{"compound": "orthorhombic Ag2Se (disilver selenide)", "space_group": "No. 62", "system": "(010) face, 9.6 Å film", "method": "HSE06", "ionization energy [eV]": 5.88}
{"compound": "tetragonal K2NaSbO4(100) surface", "space_group": "No. 82", "system": "15.3 Å film", "method": "OFR2", "ionization energy [eV]": 5.89}
{"compound": "RhBr3 (rhodium bromide)", "system": "S dopant on a Br site (S_Br) in a sheet, 1 in 24", "method": "HISS", "remark": "doubtful", "ionization energy [eV]": 7.75}
{"compound": "Al2BAs3", "space_group": "I-4m2", "system": "(100) surface, 7.5 Å film", "method": "HSE06", "ionization energy [eV]": 5.25}
{"compound": "orthorhombic ordered Sr0.5Ca1.5Ge(110) surface", "space_group": "No. 26", "system": "8.5 Å film", "method": "WC", "ionization energy [eV]": 1.55}
{"compound": "Li2HfCl6", "system": "Br substituting for Cl in a sheet, 1 in 24", "method": "HSE06", "ionization energy [eV]": 8.77}
{"compound": "Bi2Sb2Se3Te3", "system": "S dopant on a Se site (S_Se) (3-fold site) in a sheet, 1 in 6", "method": "optB86b-vdW", "remark": "doubtful", "ionization energy [eV]": 5.58}
{"compound": "ordered Sc0.2In0.8N", "system": "(100) thin film, about 7 Å thick ({310} on the underlying cubic axes), with Y for the outermost In", "method": "LDA", "ionization energy [eV]": 3.43}
{"compound": "monoclinic KHgSe(001) surface", "space_group": "No. 12", "system": "14.5 Å film", "method": "rSCAN", "ionization energy [eV]": 3.50}
{"compound": "monoclinic AgZnGaTe3(010) surface", "space_group": "No. 8", "system": "10.8 Å film", "method": "HSE06", "ionization energy [eV]": 5.62}
{"compound": "chalcopyrite CuGaTe2", "space_group": "I-42d", "system": "(110) surface, 6.4 Å film", "method": "r²SCAN", "ionization energy [eV]": 5.09}
{"compound": "monoclinic PbTiO3 (lead(II) titanate)", "space_group": "No. 12", "system": "(010) face, 5.7 Å film", "observed": "PbTiO3 (P4mm): ionisation energy = 6.9 eV (valence band maximum relative to vacuum)", "method": "LDA", "ionization energy [eV]": 5.62}
{"compound": "rhombohedral SrBi2O4", "space_group": "No. 166", "system": "free-standing 2D crystal, 1 layer", "method": "rVV10", "ionization energy [eV]": 4.74}
{"compound": "monoclinic Sr2ZnNAs(010) surface", "space_group": "No. 11", "system": "6.0 Å film", "method": "PBEsol", "ionization energy [eV]": 3.62}
{"compound": "Ag2TlAsS4", "space_group": "I222", "system": "(010) surface, 10.1 Å film", "method": "HISS", "ionization energy [eV]": 6.22}
{"compound": "trigonal GaAl2BP4(11-20) surface", "space_group": "No. 156", "system": "7.4 Å film", "method": "HSE03", "ionization energy [eV]": 5.72}